Calculated properties

PdPb5Bi4 (I-4) was studied in GGA-PBE, where its calculated E_gap equals 0.00 eV.
Within HSE06 hybrid DFT, NaLuF4 (sodium lutetium tetrafluoride) (P3) is found to have a calculated E_gap of 9.73 eV.
Cu2Mg2S3 (R-3m) was studied in r2SCAN meta-GGA, where its calculated E_gap equals 1.93 eV.
LuCuTe2 (P6_3mc) was studied in HSE06 hybrid DFT, where its calculated E_gap equals 1.24 eV.
Within HSE06 hybrid DFT, CsBiHf2O6 (R3m) is found to have a calculated E_gap of 4.79 eV.
Within r2SCAN+rVV10, TlCdBr3 (Cmcm) is found to have a calculated E_gap of 3.27 eV.
SbTeF (P6_3mc) was studied in HSE06 hybrid DFT, where its calculated E_gap equals 1.60 eV.
RbSrAs (P4/nmm) was studied in HSE06 hybrid DFT, where its calculated E_gap equals 1.46 eV.
TiRhAs (Pnma) was studied in HSE06 hybrid DFT, where its calculated E_gap equals 0.00 eV.
Within GW (G0W0 from r2SCAN), BiAu3S3 (R3c) (start: r²SCAN) is found to have a calculated E_gap of 1.78 eV.
Co2NiSi6 (P-3m1) was studied in GGA-PBE, where its calculated E_gap equals 0.00 eV.
Within HSE06 hybrid DFT, Ag2PdBr6 (Fddd) is found to have a calculated E_gap of 0.50 eV.